{"formula": "PtNiSi2", "sg": "Pm", "xc": "AM05", "remark": "doubtful: it includes the strain energy of another functional's geometry", "formation energy [eV per atom]": -0.67}
{"formula": "Ga6P5N", "sg": "Cm", "xc": "MACE-MPA-0 (machine-learned potential)", "formation energy [eV per atom]": -0.21}
{"formula": "chalcopyrite CdSiAs2", "sg": "I-42d", "xc": "r²SCAN", "formation energy [eV per atom]": -0.20, "observed": "formation enthalpy = -74.5 kJ/mol"}
{"formula": "TiMoC", "sg": "P3m1", "xc": "PBE", "formation energy [eV per atom]": -0.50}
{"formula": "MgZn3Cd6In6", "sg": "P1", "xc": "PET-OMat-S (machine-learned potential)", "formation energy [eV per atom]": 0.03}
{"formula": "Cd2MgZnSn4O12", "sg": "R3", "xc": "PBEsol", "remark": "doubtful: it includes the strain energy of another functional's geometry", "formation energy [eV per atom]": -1.68}
{"formula": "CoAuCu2Sn4", "sg": "P3m1", "xc": "PET-OMat-S (machine-learned potential)", "formation energy [eV per atom]": -0.07}
{"formula": "CuBiS2", "sg": "Pnma", "xc": "PET-OMAD-S (machine-learned potential)", "formation energy [eV per atom]": -0.33, "observed": "formation enthalpy = -138.2 kJ/mol, or -0.3581 eV/atom (298 K, EMF)"}
{"formula": "BaSrTiSnO6", "sg": "I-4", "xc": "revPBE", "formation energy [eV per atom]": -2.54}
{"formula": "ordered In0.25Ga0.5Al0.25As", "sg": "Cm", "xc": "LDA", "formation energy [eV per atom]": -0.32}
{"formula": "ZrTi2SnS8", "sg": "P2", "case": "nanosheet, number of layers: 1", "xc": "LDA", "remark": "doubtful: it includes the strain energy of another functional's geometry", "formation energy [eV per atom]": -1.25}
{"formula": "ordered ReMoS2.5Se1.5", "sg": "Pm", "xc": "BLYP", "remark": "doubtful: it includes the strain energy of another functional's geometry", "formation energy [eV per atom]": -0.38}
{"formula": "YFe3", "sg": "R-3m", "xc": "PBE", "formation energy [eV per atom]": -0.07}
{"formula": "LiSe", "sg": "P63/mmc", "xc": "r²SCAN", "formation energy [eV per atom]": -1.03}
{"formula": "Zn2NCl", "sg": "R3m", "case": "nanosheet, number of layers: 1", "xc": "PBE+D3(BJ)", "formation energy [eV per atom]": -0.26}
{"formula": "ordered GaTe0.25S0.25Se0.5", "sg": "P3m1", "xc": "PBEsol+D3", "formation energy [eV per atom]": -0.53}